Calculated properties

## reaction Ti(CH3)2Cp2* + H* → Ti(CH3)Cp2* + CH4* on Si/Ti-terminated Ti5Si3(0001)
harmonic transition-state theory on optB88-vdW//rev-vdW-DF2 results
remark: the same calculation in rev-vdW-DF2 missed its lab check on barriers; the program warned about an electronic state; an adsorbate's ring lies on the surface, and has nearly left its metal
log10 of the reverse rate constant in s⁻¹ at 300 °C, per site at unit coverages: -16.9

## ferroelectric ZrO₂ (space group Pca2_1) doped with aluminum at 12.5% of the cation sites in clusters of neighboring atoms and compensated by vacancies at 3.12% of the oxygen sites, no applied stress, Zr₂₈Al₄O₆₂ model cell, single-domain crystal, axis convention: 1 the longest axis, 3 parallel to P on the fluorite-referenced branch
r²SCAN+rVV10 results
remark: not checked against measurements
second-order elastic constant C11: 276 GPa
second-order elastic constant C22: 336 GPa
second-order elastic constant C33: 349 GPa
second-order elastic constant C23: 94 GPa
second-order elastic constant C13: 68 GPa
second-order elastic constant C12: 98 GPa

## HfZrO4 (space group P-1), Co on Hf's site, an ordered alloy
hybrid DFT (HSE06) results
remark: this method missed its lab check on levels
zero-phonon line (ZPL) for electron capture at q = -1: 3.37 eV
Franck–Condon shift for electron capture at charge -1: 1.00 eV
mean phonon energy of the q → q − 1 electron-capture transition with q = -1: 74 meV
Huang–Rhys factor S (lower bound, electron capture, q = -1): 13.4
classical barrier for nonradiative electron capture in the -1 charge state: 1.42 eV
luminescence band maximum for radiative capture of an electron by the defect with charge -1: 2.38 eV

## amorphous InGaZnO_x (In/Ga/Zn molar ratio 2/1/3), O atom (bonded to 2 In, 1 Ga and 1 Zn; 2.85 Å from the defect) at an O vacancy (charge +2; the missing O was bonded to 2 In and 2 Zn; nearest metals In at 2.4 Å, In at 2.4 Å, Zn at 2.6 Å, Zn at 3.4 Å and Zn at 3.5 Å)
DFT (r2SCAN) results
remark: such values missed their lab check; a learned potential made the glass
electric quadrupole coupling constant C_Q of the O-17 nucleus: 1.96 MHz
EFG asymmetry parameter η: 0.21

## C–H activation step 1,3-CHD(ad) → c-CH₂CHCHCHCHCH(ad) + H(ad) on platinum (111), chd: 1,3-cyclohexadiene
harmonic transition-state theory on r²SCAN+rVV10//rev-vdW-DF2 results
remark: the same calculation in rev-vdW-DF2 missed its lab check on barriers
base-10 logarithm of the forward reaction rate constant in s⁻¹ at 200 °C: 7.7
base-10 logarithm of the forward reaction rate constant in s⁻¹ at 300 °C: 8.7
base-10 logarithm of the forward reaction rate constant in s⁻¹ at 400 °C: 9.3
log10 of the reverse rate constant in s⁻¹ at 300 °C, per site at unit coverages: 3.5
log₁₀ of the surface reaction probability per collision from the gas phase at 300 °C: 0.0

## theta-Al2O3 (space group C2/m), vacancy of O, on the O site with 3 Al neighbours at a mean 1.79 Å, net spin 0 μB at charge 0 and 1 μB at charge -1
HISS results
remark: such barriers missed their lab check, and real ones can be far lower
ΔEb for electron capture, q = 0 (classical, from potential energy curves along the configuration coordinate): 0.13 eV
Marcus barrier for electron capture in charge state 0: 0.12 eV

## wurtzite AlN (space group P6₃mc), defect pair of a Hf dopant on an Al site and a N-site vacancy (Hf_Al–V_N), total magnetization (μB): 2 for q = 0, 1 for q = -1
hybrid DFT (HSE06) results
remark: such values missed their lab check
reorganization energy in charge state 0, from the optimized geometry of charge state -1: 0.70 eV
Huang–Rhys factor in charge state 0, starting from the geometry of charge state -1: 12
effective phonon frequency ħΩ for charge state 0 in the 0/-1 configuration coordinate diagram: 51 meV
reorganization energy in charge state -1, from the optimized geometry of charge state 0: 0.68 eV
Huang–Rhys factor in charge state -1, starting from the geometry of charge state 0: 11
effective phonon frequency ħΩ for charge state -1 in the 0/-1 configuration coordinate diagram: 51 meV

## bare Cu(100), surface Cu atom (bonded to 8 Cu, and to O of the adsorbate; 0.1 Å above the adsorbate-free surface's top heavy atom; one of 4 alike) beside intact adsorbed OH, coverage 0.99 per nm²
PBEsol ΔSCF on r²SCAN+rVV10 geometries results
binding energy of the Cu 2p3/2 photoemission line (zero at the Fermi level, calibrated using one measured line): 932.38 eV
Cu 2p3/2 relative binding energy (substrate line set to zero): -0.43 eV

## reaction Sc(N(CH3)2)3* + H* → Sc(N(CH3)2)2* + HN(CH3)2* on Sc/Si-terminated ScSi(010) (axes c < a < b)
optB88-vdW//rev-vdW-DF2 results
remark: the same calculation in rev-vdW-DF2 missed its lab check; the saddle is only one stage's, and another may be higher; DFT didn't follow the whole path
energy barrier measured from the isolated adsorbed reactants: 1.85 eV

## W (space group Pm3̄n), A15-type, sheared along [110] on the (001) plane, remaining stresses relaxed to zero
RPBE results
true shear stress at a shear strain of 1.4%: 1.37 GPa
true shear stress at a shear strain of 3.5%: 3.43 GPa
true shear stress at a shear strain of 7%: 6.80 GPa
true shear stress at a shear strain of 10.5%: 10.0 GPa
true shear stress at a shear strain of 14%: 13.1 GPa
true shear stress at a shear strain of 17.5%: 15.8 GPa

## zinc blende ZnS (space group F4̄3m), H interstitial (Hᵢ), total magnetization (μB): 0 for q = +1, 1 for q = 0
HISS + one-dimensional multiphonon theory with HSE06 coupling results
remark: a lower electronic state was found; one charge is never the lowest (negative U); one vibration describes it poorly; from an extrapolated curve; other routes probably dominate; such values missed their lab check badly, and real capture can be far faster
direct nonradiative multiphonon electron capture cross section at room temperature, initial charge state +1: 2.4e-17 cm²

## amorphous gallium zinc oxide with an atomic Ga:Zn ratio of 5:1, Zn atom (bonded to 4 O; 3.85 Å from the defect) at interstitial H (charge +1; as a hydroxyl; nearest metals Ga at 2.4 Å, Zn at 2.5 Å, Ga at 3.0 Å, Ga at 3.1 Å and Ga at 3.2 Å)
DFT (r2SCAN) results
remark: such values missed their lab check; a learned potential made the glass
zinc-67 quadrupolar coupling C_Q: -21.3 MHz
EFG asymmetry parameter η: 0.55

## the reaction Ir(cyclo[CCH2CH2CHCHCH2CH2CH])(Cp)* → Ir(Cp)* + cyclo[CCH2CH2CHCHCH2CH2CH]* on Ir(211)
rev-vdW-DF2 results
remark: the barrier may be far too high, as the path may not begin at the reactant's lowest pose
Ir-C bond length in the transition state (breaking bond): 2.77 Å
magnitude of the imaginary frequency at the transition state in the rigid-slab approximation: 45 cm⁻¹
transition-state net Bader charge of the adsorbate: -0.29 e
zero-point energy correction to the forward activation energy: -0.12 eV

## ZB InP, defect pair of a N dopant on a P site and a S dopant on a P site (N_P–S_P), charge +1, Cs symmetry, local vibrational mode: the 3rd highest of 3
DFT (r2SCAN) results
harmonic ¹⁴N → ¹⁵N isotope shift for the defect N atom: -13.1 cm⁻¹

## Pd substituting for one Si atom at a depth of 3.0 Å in Si-terminated NiSi₂(111)
rev-vdW-DF2 results
height of the palladium atom over the uppermost atoms of the pristine surface: -2.94 Å
distance of Pd from the ideal lattice position: 0.09 Å
shortest d(Pd–Ni): 2.55 Å
shortest d(Pd–Si): 2.58 Å
QTAIM charge of Pd: -0.47 e
largest host-lattice atomic displacement u_max: 0.37 Å

## (101)-oriented alpha-cristobalite SiO₂ with 4.9 Q3 Si-OH surface sites per nm², band of the C-N stretch of N bonded to C and Mo (mixed with the Mo-N stretch of N bonded to C and Mo; the higher in wavenumber of 2 such; one mode per cell) at the reacting site after the step O-H* + Mo(NtBu)2(NMe2)2 → O-Mo(NtBu)2(NMe2)* + HNMe2, cell area 1.6 nm²
r²SCAN+rVV10 results
remark: such values missed their lab check in r2SCAN+rVV10; the product may have lower forms
harmonic frequency ω: 1261 cm⁻¹
harmonic frequency of the deuterated isotopologue (D replacing H): 1262 cm⁻¹

## O(2×2)/Ru(0001) surface with hcp-site O at 1/4 ML coverage, surface Ru atom (bonded to O and 9 Ru, and to Br of the adsorbate; 1.1 Å below the adsorbate-free surface's top heavy atom; one of 2 alike) beside intact adsorbed TiBr4, surface concentration Γ = 0.99 nm⁻²
RPBE ΔSCF on r²SCAN+rVV10 geometries results
remark: its lab check passed, but had no case like this; partly dissociated, with a bond stretched by over 18%; at best metastable, as a reacted form is lower; a bond of the surface opens
binding energy of the Ru 3d5/2 photoemission line (zero at the Fermi level, calibrated using one measured line): 280.09 eV
Ru 3d5/2 relative binding energy (substrate line set to zero): 0.10 eV

## wz-GaN:Be,Zr with 25% Be and 25% Zr as percentages of all cation sites, unstressed, one Ga₂₄Be₁₂Zr₁₂N₄₈ SQS, uniform polarity inversion across the flat-layer hexagonal state
HSE06 on r²SCAN+rVV10 geometries results
calculated band gap Eg (at the transition state): 2.0 eV

## gas-phase dissociative ionization e⁻ + CoCp(vtms) → CoCp + SiMe3(vinyl)⁺ + 2 e⁻, vtms: vinyltrimethylsilane
r²SCAN-D4//ωB97X-D3(BJ) results
remark: not checked against measurements
0 K thermochemical threshold energy: 11.12 eV

## t-HfO₂:Pr (P42/nmc) with 18.8% Pr on the cation sublattice and 4.69% charge-compensating V_O on the O sublattice, zero stress, one Hf₂₆Pr₆O₆₁ special quasirandom structure (SQS)
r²SCAN+rVV10 results
remark: this method missed its lab check; the tetragonal cell is distorted, and is tetragonal only on average; nearer to cubic than to tetragonal
mean static relative permittivity at constant strain: 28.3
lowest principal clamped static permittivity ε^S: 24.9
intermediate principal value of the clamped static dielectric tensor: 26.3
largest principal static dielectric constant at fixed strain: 33.8

## gas-phase reaction MoClF₃ + HF → MoF₄ + HCl
ωB97X-D3(BJ) results
reacting Mo-Cl bond length in reactant 1: 2.24 Å
Mayer bond order (MBO) of the reactive Mo–Cl bond in the first reactant: 1.10
first reactant's Hirshfeld charge on molybdenum: 0.91 e
length of the reacting H–F bond in the second reactant: 0.93 Å
H-F Mayer BO (reacting bond, reactant 2): 0.97

## HCOOH(ad) → CHOH(ad) + O(ad) on EtCp/Rh(111) (EtCp precoverage 1.9 × 10¹⁴ cm⁻²), surface cell area 1.57 nm²
RPBE//rev-vdW-DF2 results
remark: not checked against measurements
energy of reaction with all species adsorbed separately: -0.13 eV

## atomic O adsorbate on Si-terminated PtSi(011), indexed with b < a < c, with a preadsorbed Si density of 15.8 per nm², surface cell area 1.58 nm²
rev-vdW-DF2 results
remark: this method missed its lab check on clean surfaces; the search may have missed a lower arrangement of the layer
formation energy w.r.t. H₂O(g) + H₂(g): -1.03 eV

## 2H-MoS₂, defect pair of a Re dopant on a Mo site and a Mo-site vacancy (Re_Mo–V_Mo), 2H, expt. lattice, -1 charge state
DFT (r2SCAN) results
remark: such values missed their lab check, which had only other elements
Mo 3d binding energy shift from the defect-free crystal in the initial-state approximation, for one atom 4.1 Å from the defect centre (lower value of 2 site types at this distance): -0.33 eV
initial-state Mo 3d core-level binding energy shift relative to the pristine crystal for an atom 4.1 Å from the defect center (higher value of 2 inequivalent site types at that distance): -0.21 eV
initial-state shift in Mo 3d core-electron binding energy (ΔCEBE) from its perfect-crystal value, for a single atom 4.2 Å from the defect center: -0.24 eV
initial-state shift in Mo 3d core-electron binding energy (ΔCEBE) from its perfect-crystal value, for a single atom 4.3 Å from the defect center: -0.66 eV
initial-state shift in Mo 3d core-electron binding energy (ΔCEBE) from its perfect-crystal value, for a single atom 4.7 Å from the defect center: -0.25 eV
initial-state shift in Mo 3d core-electron binding energy (ΔCEBE) from its perfect-crystal value, for a single atom 4.8 Å from the defect center: -0.34 eV

## a bilayer of HfSSe (Se-Hf-S from the bottom) on HfSe2 in AbC BcA stacking, sites lettered from the bottom, anions in capitals, strained to a common lattice
rev-vdW-DF2 results
remark: not checked against measurements
potential step (top vacuum minus bottom vacuum): 35.6 mV
interlayer C-mode frequency (rigid-layer approximation): 9.2 cm⁻¹
rigid-layer breathing mode frequency: 27.4 cm⁻¹

## substitutional Ta at the Ti site 0.6 Å below the Si/Ti-terminated C54-TiSi₂(131) surface, unit cell with a < b < c
RPBE on rescaled rev-vdW-DF2 geometries results
remark: the same calculation in rev-vdW-DF2 missed its lab check on pure metals
E_f(Ta_Ti) with respect to solid Ta and Ti: 0.29 eV
ΔE_seg (this site minus the equivalent site at 4.6 Å depth): 0.14 eV

## amorphous gallium zinc oxide with an atomic Ga:Zn ratio of 1:5, Zn atom (bonded to 5 O; 2.78 Å from the defect) at interstitial H (charge +1; as a hydroxyl; nearest metals Zn at 2.4 Å, Zn at 2.5 Å, Zn at 2.5 Å, Zn at 2.6 Å and Zn at 2.8 Å)
HSE06 on r²SCAN geometries results
remark: such values missed their lab check; a learned potential made the glass; includes a lasting rearrangement of the glass
zinc-67 quadrupolar coupling C_Q: 25.0 MHz

## substitutional W_Ti at the coincidence-site interface of C54-structure TiSi₂(001) with the (0001) surface of Ru, most stable site, one solute atom per 0.79 nm², matched at 1:3 surface cells, rotated by 29.9°, Ru strained by 2% and 1.4%, with a the shortest axis and c the longest
DFT (r2SCAN) results
remark: an idealized interface, with no sites tried inside the Ru
r_min(W–Si) measured from the solute: 2.57 Å
r_min(W–Ti) measured from the solute: 3.08 Å
Bader charge on the W solute atom: 0.14 e
atomic volume of the W solute (Voronoi): 14.2 Å3

## low-density a-InGaZnO₄ (ρ = 5.24 g/cm³), Ga atom (neighbours O at 1.80, 1.86 and 1.87 Å; nearest metal Zn at 2.66 Å; 2.66 Å from the defect) with the most spin in its sphere at an O vacancy holding one H (charge 0; as H on metal; the missing O was bonded to 2 In and 2 Zn; nearest metals In at 2.0 Å, Zn at 2.2 Å, Zn at 2.2 Å, In at 2.2 Å and Ga at 2.7 Å)
HSE06 on r²SCAN geometries results
remark: a learned potential made the glass; it may ionize in a larger cell; this form is never the stable one in HSE06
s-orbital spin population in the atom's PAW sphere: 0.084 electrons
p component of the local spin magnetization in the PAW sphere: 0.100 electrons
on-site d spin population (PAW sphere): 0.018 electrons

## amorphous In-Ga-Zn oxide (In:Ga:Zn = 2:1:1), O atom (bonded to 2 In and 2 Ga; 3.08 Å from the defect) at an O vacancy (charge 0; the missing O was bonded to 1 In, 2 Ga and 1 Zn; nearest metals Ga at 1.6 Å, Ga at 1.6 Å, In at 2.2 Å, Zn at 2.4 Å and In at 3.7 Å)
DFT (r2SCAN) results
remark: such values missed their lab check; a learned potential made the glass
electric quadrupole coupling constant C_Q of the O-17 nucleus: -3.05 MHz
EFG asymmetry parameter η: 0.56

## β-Si₃N₄(0001) (clean, reconstructed surface), one impact of a neutral 50 eV Ar atom, normally incident, aimed 1.78 Å from N at depth 0.8 Å and 0.46 Å from Si at depth 1.9 Å, substrate temperature 0 K, depths relative to the highest substrate atom, negative above it
r²SCAN molecular dynamics results
remark: one trajectory, not a mean
projectile depth d(t = 0.8 fs): -2.12 Å
projectile depth d(t = 5 fs): -1.47 Å
projectile depth d(t = 9.2 fs): -0.82 Å
projectile depth d(t = 13.5 fs): -0.17 Å
projectile depth d(t = 18.1 fs): 0.47 Å
projectile depth d(t = 20.3 fs): 0.71 Å

## amorphous SiO2 on amorphous InGaZnO4, Zn atom (bonded to 1 N at 1.91 Å and 3 O at 1.92 to 2.08 Å; bonded to the added N; 0.5 Å into the amorphous InGaZnO4 from the interface) at an O vacancy with added N (charge +1; 0.3 Å into the amorphous InGaZnO4 from the interface) in a stack
r²SCAN ΔSCF on HSE06 geometries results
remark: atoms' shifts narrowly missed their lab check; one small model of the interface; includes a wider rearrangement of the stack
EB − ⟨EB⟩ for Zn 2p (average taken inside the amorphous InGaZnO₄ without the defect): 0.30 eV